DFT results

| Formula | Method | Remark | Result |
|---|---|---|---|
| AlGaAs2 (100) (P-4m2) [zincblende (110)] with a Mo3Te4 (11-20) (R-3) overlayer | r²SCAN+rVV10 with HSE06 band edges | this method failed a lab check: a barrier's change between two metals on one substrate | n-SBH 1.07 eV; p-SBH 0.684 eV |
| KMgH3 (110) (Pm-3m) on AgAlSe2 (101) (I-42d) | r²SCAN+rVV10 with HSE06 band edges | - | valence band step from the substrate to the film -1.06 eV; conduction band step from the substrate to the film 0.240 eV |
| Cd (0001) deposited on ZnF2 (100) (rutile type) | r²SCAN+rVV10 | - | equilibrium interface separation deq 2.71 angstrom |
| CrN (100) (Fm-3m) on a Mg2Si (110) (Fm-3m) substrate | r²SCAN+rVV10 | - | W_sep 1.18 J/m²; shortest interatomic distance across the interface 1.85 angstrom; interface dipole potential 0.141 eV |
| PbZrO3 (001) (Pbam) on a MgO (100) (Fm-3m) substrate | r²SCAN+rVV10 | - | W_sep 2.01 J/m²; shortest interatomic distance across the interface 2.09 angstrom; interface dipole potential -0.00240 eV |
| Cu (111) (Fm-3m) on an InAs (110) (F-43m) substrate, coincidence cell 2 | r²SCAN+rVV10 | - | shortest interatomic distance across the interface 2.43 angstrom; interface dipole potential 0.540 eV |
| K on InP(110) | r²SCAN | - | specific interface energy γi -0.0878 J/m² |
| GaP (110) (F-43m) on La2O3 (110) (Ia-3) | r²SCAN+rVV10 with HSE06 band edges | - | valence band step from the substrate to the film 2.32 eV; conduction band step from the substrate to the film -0.375 eV |
| SrSn (111) (Cmcm) on a SiGe (110) (F-43m) substrate | r²SCAN+rVV10 | this method failed a lab check: work of separation | W_sep 1.51 J/m² |
| In (101) (I4/mmm) on a SrTl (111) (Pm-3m) substrate | r²SCAN+rVV10 | - | W_sep 1.26 J/m²; shortest interatomic distance across the interface 3.06 angstrom; ΔΦ (film relative to the substrate) 0.407 eV |
| P4/mmm TiAl(101) on P4/nmm InBi(001) | r²SCAN+rVV10 | - | W_sep 1.26 J/m²; shortest interatomic distance across the interface 2.74 angstrom; ΔΦ (film relative to the substrate) -0.0498 eV |
| Ta3Ru on amorphous Al2O3 | r²SCAN | a learned potential made the glass; this method failed a lab check: effective work function on HfO₂ | Φm,eff 3.90 eV |
| Au (111) (Fm-3m) on a GeSe (100) (Pnma) substrate | r²SCAN+rVV10 | this method failed a lab check: work of separation | W_sep 0.958 J/m² |
| TiN (100) (Fm-3m) on a Zn2V2O7 (110) (C2/m) substrate, coincidence cell 2 | r²SCAN+rVV10 | this method failed a lab check: work of separation | W_sep 1.68 J/m² |
| CdCl2 (0001) (R-3m) on CeO2 (111) (Fm-3m) | r²SCAN+rVV10 with HSE06 band edges | - | valence band step from the substrate to the film -2.02 eV; conduction band step from the substrate to the film -0.638 eV |
| Pnma SrTa2O6(001) on Fd-3m Bi2Sn2O7(110) | r²SCAN+rVV10 | - | W_sep 1.07 J/m²; shortest interatomic distance across the interface 2.02 angstrom; interface dipole potential -0.188 eV |